Simulation summary

CuInMo2O8 (C2/c, No. 15), 300 K | DFT-r2SCAN | phononic part of the thermal conductivity 3.3 W/(m·K) | lattice thermal conductivity without isotope scattering 3.3 W/(m·K) | lattice thermal conductivity including grain-boundary scattering (100 nm grains) 2.7 W/(m·K) | lattice thermal diffusivity 1.2 mm²/s | constant-volume heat capacity 2.75 MJ/(m³ K) | anharmonic phonon line width in % of frequency (heat-capacity-weighted average) 2.7
Na2AgSb (Cmcm), at 300 K | r2SCAN+rVV10 | phonon thermal conductivity in the a direction inside one 100 nm grain 0.81 W/(m·K) | intragrain lattice thermal conductivity along b for a grain size of 100 nm 0.82 W/(m·K) | c-axis lattice thermal conductivity of a single 100 nm grain 1.5 W/(m·K)
AgIrTeO6 (P-31c, No. 163) | DFT-r2SCAN (remark: may be too low, without LO-TO splitting) | upper limit of the phonon spectrum 654 cm-1
CuCd2GaSe4 (I-42m, No. 121) | r2SCAN+rVV10 | upper limit of the phonon spectrum 250 cm-1 | highest zone-center longitudinal optical phonon frequency 250 cm-1 | mean vibrational frequency 139 cm-1 | equivalent Debye temperature for the first phonon frequency moment 267 K | maximum phonon gap width Δω_max 12 cm-1 | phonon zero-point energy E_ZP 25.9 meV atom⁻¹
RbBe2P3O10 (C2/c, No. 15), positive charge carriers (holes) | r2SCAN + SOC (remark: The holes are so heavy that they may hop rather than move in bands, which the calculation assumes) | thermoelectric power at 600 K and a carrier density of 1e+18 cm⁻³ 799 μV K⁻¹ | thermoelectric power at 600 K and a carrier density of 1e+19 cm⁻³ 600 μV K⁻¹ | thermoelectric power at 600 K and a carrier density of 1e+20 cm⁻³ 401 μV K⁻¹ | thermoelectric power at 600 K and a carrier density of 1e+21 cm⁻³ 196 μV K⁻¹
ordered Ga0.125Al0.875N (Cm, No. 8), positive charge carriers (holes) | r2SCAN + SOC | thermoelectric power at 600 K and a carrier density of 1e+18 cm⁻³ 675 μV K⁻¹ | thermoelectric power at 600 K and a carrier density of 1e+19 cm⁻³ 478 μV K⁻¹ | thermoelectric power at 600 K and a carrier density of 1e+20 cm⁻³ 288 μV K⁻¹ | thermoelectric power at 600 K and a carrier density of 1e+21 cm⁻³ 148 μV K⁻¹
byströmite (MgSb2O6), 600 K | DFT-r2SCAN | frequency at which the normalised accumulated lattice thermal conductivity reaches 50% 87 cm-1 | frequency at which the normalised accumulated lattice thermal conductivity reaches 90% 228 cm-1
In2SiSeS2 (P-1, No. 2) | r2SCAN and r2SCAN+rVV10 | highest polar LO phonon frequency 546 cm-1
BiGaSe3 (Ama2, No. 40), positive charge carriers (holes) | HSE06 + SOC | maximum power factor divided by relaxation time at 300 K 14 ×10¹⁰ W/(m K² s) | maximum power factor divided by relaxation time at 600 K 25 ×10¹⁰ W/(m K² s) | maximum power factor divided by relaxation time at 900 K 33 ×10¹⁰ W/(m K² s)
SrTa2O6 (P4/mmm), electrons | r2SCAN + SOC | thermoelectric power at 900 K and a carrier density of 1e+18 cm⁻³ -620 μV K⁻¹ | thermoelectric power at 900 K and a carrier density of 1e+19 cm⁻³ -423 μV K⁻¹ | thermoelectric power at 900 K and a carrier density of 1e+20 cm⁻³ -231 μV K⁻¹ | thermoelectric power at 900 K and a carrier density of 1e+21 cm⁻³ -74 μV K⁻¹
Ba2Ca2P2Se (I4/mmm, No. 139) | r2SCAN+rVV10 | E_f -1.30 eV per atom
Lu2ZrO5 (Cmcm, No. 63) | DFT-r2SCAN | upper limit of the phonon spectrum 775 cm-1 | highest zone-center longitudinal optical phonon frequency 775 cm-1 | mean vibrational frequency 331 cm-1 | equivalent Debye temperature for the first phonon frequency moment 635 K | maximum phonon gap width Δω_max 0 cm-1 | phonon zero-point energy E_ZP 61.6 meV atom⁻¹
Ag6MnF12 (R-3, No. 148) | r2SCAN+U | pressure coefficient dω/dp of the highest optical phonon 2.8 cm-1/GPa | Gruneisen parameter of the highest phonon mode 0.32 | γ_min for phonon modes with ω ≥ 50 cm-1 -0.66 | bulk modulus B 64 GPa
FeNi5 (Cmmm) | DFT-r2SCAN | upper limit of the phonon spectrum 301 cm-1 | mean vibrational frequency 212 cm-1 | equivalent Debye temperature for the first phonon frequency moment 407 K | maximum phonon gap width Δω_max 0 cm-1 | phonon zero-point energy E_ZP 39.5 meV atom⁻¹ | specific heat capacity at constant volume c_V (T = 298 K) 0.391 J g⁻¹ K⁻¹
Sr6ScAl(BO3)6 (R-3, No. 148), positive charge carriers (holes) | r2SCAN + SOC (remark: The holes are so heavy that they may hop rather than move in bands, which the calculation assumes) | thermoelectric power at 900 K and a carrier density of 1e+18 cm⁻³ 868 μV K⁻¹ | thermoelectric power at 900 K and a carrier density of 1e+19 cm⁻³ 670 μV K⁻¹ | thermoelectric power at 900 K and a carrier density of 1e+20 cm⁻³ 472 μV K⁻¹ | thermoelectric power at 900 K and a carrier density of 1e+21 cm⁻³ 272 μV K⁻¹
Ag2SiP2 (I-42d, No. 122) | DFT-r2SCAN | C11 165 GPa | C12 45.3 GPa | C13 72.2 GPa | C33 142 GPa | C44 46.1 GPa | C66 26.5 GPa